Simulation summary

Crystal; Symmetry; Case; Functional; Cell parameter a [Å]; c-axis length [Å]; Density [g/cc]; Mean NN distance [Å]; Shortest Te–neighbor distance in the first coordination shell [Å]; First-shell Te bond distance (max.) [Å]
BeZn₂Te₃; P3m1, No. 156; at 1 gigapascals; HSE06; 4.198; 10.33; 5.507; 2.532; 2.421; 2.636